First-principles data

Q: What does HSE06 ΔSCF on r2SCAN+rVV10 geometries give for a V atom (in C4H13N2OV; bonded to 2 N and O, and to O of the surface) of the adsorbed product of the step O-V(NMe2)3* + H2O → O-V(NMe2)2(OH)* + HNMe2 (earlier: V(NMe2)4 binds at O-H and loses NMe2 as HNMe2) on SiO$_2$(101) (α-cristobalite, single SiOH: 4.9 nm⁻²) (coverage 0.61 per nm²) (remark: its lab check passed, but had no case like this; its calibration, in a metal, may not carry over; the product may have lower forms; less sure, as electrons probably drifted into a level that the hole pulls down; about the mean of a spin-split line; less sure for a transition metal in a compound)?
A: The V 2p3/2 core ionization energy (relative to the vacuum level of the surface with no adsorbate, calibrated using one experimental peak) is 520.37 eV.

Task: estimate the HSE06 ΔSCF on r2SCAN+rVV10 geometries result for a V atom (in Cl2OV; bonded to O and 2 Cl, and to Si of the surface) of the adsorbed product of the step Si-H* + VOCl3 → Si-VOCl2* + HCl on Si(100)-(2×1), with one H on each dimer atom (coverage 0.85 per nm²) (remark: its lab check passed, but had no case like this; its calibration, in a metal, may not carry over; the product may have lower forms; less sure, as electrons probably drifted into a level that the hole pulls down; less sure for a transition metal in a compound).
Answer: V 2p3/2 core ionization energy (relative to the vacuum level of the surface with no adsorbate, calibrated using one experimental peak) 519.73 eV